Q: What does PBEsol give for trirutile VTa2O6?
A: The shear modulus of elasticity is 93 GPa and the elastic modulus is 243 GPa.

Q: What does r2SCAN give for Gd8CoAl7O24 (P-1)?
A: The shear modulus of elasticity is 120 GPa and the elastic modulus is 300 GPa.

Q: What does r²SCAN+U give for AuMn6As7O24 (P2_1/m)?
A: The shear modulus of elasticity is 29 GPa and the elastic modulus is 76 GPa.

Q: What does r2SCAN give for Ti2PbBaO6 (Amm2)?
A: The shear modulus of elasticity is 59 GPa and the elastic modulus is 145 GPa.

Q: What does r²SCAN+rVV10 give for Sc4Sb3Te (P63/mmc)?
A: The shear modulus of elasticity is 43 GPa and the elastic modulus is 107 GPa.

Q: What does r2SCAN give for CdAg4Dy (F-43m)?
A: The shear modulus of elasticity is 37 GPa and the elastic modulus is 97 GPa.

Task: estimate the r2SCAN result for LiNdSe2O8 (P-1).
Answer: shear modulus of elasticity 24 GPa and elastic modulus 63 GPa

Task: estimate the r²SCAN+rVV10 result for Cu15VLa16Sb32 (I-42m).
Answer: shear modulus of elasticity 36 GPa and elastic modulus 92 GPa

Q: What does r²SCAN+rVV10 give for Sc2PTe (R-3m)?
A: The shear modulus of elasticity is 59 GPa and the elastic modulus is 143 GPa.

Task: estimate the r2SCAN result for BaAuZn2Ge (I4mm).
Answer: shear modulus of elasticity 31 GPa and elastic modulus 79 GPa

Q: What does r²SCAN+rVV10 give for Hg3Cs2Se4 (Ibam)?
A: The shear modulus of elasticity is 11 GPa and the elastic modulus is 29 GPa.

Q: What does r2SCAN give for ordered CdTe0.5Se0.5 (P-4m2)?
A: The shear modulus of elasticity is 14 GPa and the elastic modulus is 39 GPa.

Task: estimate the r2SCAN result for ScZr2N3 (C2/m).
Answer: shear modulus of elasticity 172 GPa and elastic modulus 418 GPa

Q: What does r²SCAN+rVV10 give for ordered Sb2Se0.75S2.25 (P-1)?
A: The shear modulus of elasticity is 16 GPa and the elastic modulus is 41 GPa.

Q: What does r²SCAN+rVV10 give for Sb2TeSe2 (R-3m)?
A: The shear modulus of elasticity is 21 GPa and the elastic modulus is 53 GPa.

Q: What does r2SCAN give for Pd4Ca2As3 (P-62m)?
A: The shear modulus of elasticity is 28 GPa and the elastic modulus is 77 GPa.